First-principles data

We ran LAK on r2SCAN geometries on a Zn atom (bonded to 4 O; 3.58 Å from the defect) (the lower in coupling of 2 such) at interstitial H (charge +1; as a hydroxyl; nearest metals Ga at 2.3 Å, Zn at 2.6 Å, Zn at 2.9 Å, Zn at 3.6 Å and Zn at 3.6 Å) in a-InGaZnO4 at a low density of 5.53 g/cm³ (remark: such values missed their lab check; a learned potential made the glass; includes a lasting rearrangement of the glass) and found that its ⁶⁷Zn quadrupolar coupling constant C_Q is -17.4 MHz.